Simulation summary

1. monoclinic Sr2HfPtO6 (C2/m): MACE-MPA-0 (machine-learned potential) (remark: without LO-TO splitting) highest phonon wavenumber at q = 0 (without LO–TO splitting) 713 cm^-1
2. cubic CrFe4Rh (F-43m): GGA-PBEsol (remark: doubtful; without LO-TO splitting) highest phonon wavenumber at q = 0 (without LO–TO splitting) 387 cm^-1
3. monoclinic Mo7Ni (P2/m): MACE-MPA-0 (machine-learned potential) (remark: without LO-TO splitting) highest phonon wavenumber at q = 0 (without LO–TO splitting) 227 cm^-1
4. monoclinic AgSbS16F6 (C2/c), 2 GPa: r²SCAN+D3(BJ) (remark: without LO-TO splitting) highest phonon wavenumber at q = 0 (without LO–TO splitting) 650 cm^-1
5. hexagonal xenon (P63/mmc), 3 GPa: PET-OMat-S+D3(BJ) (machine-learned potential) (remark: without LO-TO splitting) highest phonon wavenumber at q = 0 (without LO–TO splitting) 73 cm^-1
6. C2Sb2O6S2 (C2/c), at 6 GPa: rVV10 (remark: without LO-TO splitting) highest phonon wavenumber at q = 0 (without LO–TO splitting) 1554 cm^-1
7. SrGaSiH (P3m1), -1.2% biaxial strain in the (10-10) plane: HSE (remark: without LO-TO splitting) highest phonon wavenumber at q = 0 (without LO–TO splitting) 1167 cm^-1
8. CrCuPd6 (P4/mmm): MACE-MPA-0 (machine-learned potential) (remark: not the ground state; without LO-TO splitting) highest phonon wavenumber at q = 0 (without LO–TO splitting) 202 cm^-1
9. trigonal K2MgCoH6 (P-3m1): MACE-MPA-0 (machine-learned potential) (remark: without LO-TO splitting) highest phonon wavenumber at q = 0 (without LO–TO splitting) 1380 cm^-1
10. rhombohedral Hg3Zn4Te7 (R3m), ordered R3m structure with 43% unlike-atom pairs: Stillinger-Weber (force field) (remark: without LO-TO splitting) highest phonon wavenumber at q = 0 (without LO–TO splitting) 270 cm^-1
11. TaNi7 (I4/mmm): PET-OMat-S (machine-learned potential) (remark: without LO-TO splitting) highest phonon wavenumber at q = 0 (without LO–TO splitting) 262 cm^-1
12. rhombohedral ZrSiC2 (R3m): rev-vdW-DF2 (remark: without LO-TO splitting) highest phonon wavenumber at q = 0 (without LO–TO splitting) 851 cm^-1